formula; space group; case; method; result
Ta3Te2; R32; -; r2SCAN, from the Fermi surface; mean plasma frequency 2.75 eV
Mo5Cr11; Pm; spin-unpolarized; r2SCAN+rVV10; "shear modulus 131 GPa; Young's modulus 339 GPa"
tetragonal BiOI; P4/nmm; -; r2SCAN+rVV10; lattice thermal conductivity in its best direction at 300 K by the Boltzmann equation in r2SCAN 3.71 W/(m K)
Li5InS4; P21/m; -; r2SCAN+rVV10; "shear modulus 17 GPa; Young's modulus 45 GPa"
HfOS; P213; -; r2SCAN, of the electrons alone, at long wavelengths; "refractive index 2.554; birefringence 0.000"
CsIn5S8; C2/m; -; HSE06; calculated band gap 2.4 eV
SrZn2P2; P-3m1; -; TASK; calculated excess of the least direct gap over the band gap in TASK 0.21 eV
Mn3Ni5; Cmmm; -; r2SCAN; "density 8.28 g/cm³; energy above competing phases 29 meV/atom; cohesive energy 4.34 eV/atom; states at Fermi level 0.62 per eV per atom"
Bi5Rh2O12; C2/m; -; r2SCAN; "density 8.93 g/cm³; energy above competing phases 36 meV/atom; cohesive energy 4.10 eV/atom; states at Fermi level 0.26 per eV per atom"
ZnGaPS; R3m; -; r2SCANh; energy of formation -0.8 eV/atom
chalcopyrite MgSnAs2; I-42d; -; HSE06; net moment 0.0 μB/atom
MgZn3S4; P-43m; -; Boltzmann equation in r2SCAN+rVV10; "share of the lattice thermal conductivity that is tunnelling between modes at 300 K by the Boltzmann equation in r2SCAN 1.13 %; ratio of the best direction's lattice thermal conductivity to the worst's at 300 K by the Boltzmann equation in r2SCAN 1.00; lattice thermal conductivity in its worst direction at 300 K by the Boltzmann equation in r2SCAN 20.88 W/(m K); mean width of the phonons, as a share of their frequency, at 300 K by the Boltzmann equation in r2SCAN 1.41 %; mean lattice thermal conductivity at 300 K by the Boltzmann equation in r2SCAN 20.88 W/(m K)"
Sb(N3)Cl4; P21/c; -; r2SCAN+rVV10; "density 2.82 g/cm³; energy above competing phases 332 meV/atom; cohesive energy 3.10 eV/atom"
ZnPdF6; R-3; -; BSE on r2SCAN; "linear dichroism of the F K edge 0.10 Mb; depth of the F K edge's first peak under the conduction band by the Bethe-Salpeter equation 3.2 eV"
Sc4TiN5; I4/mmm; double counting: fixed, bands: r2scan, kelvin: 600, wavelength: 633; r2SCAN+DMFT at 600 K with no U on the anions and a fixed double counting, paramagnetic, from the conductivity under 0.5 eV; plasma energy of the conductivity under 0.5 eV by DMFT 3.53 eV
YbS2; Fddd; -; r2SCAN+D4; "density 6.31 g/cm³; energy above competing phases 87 meV/atom; states at Fermi level 1.27 per eV per atom"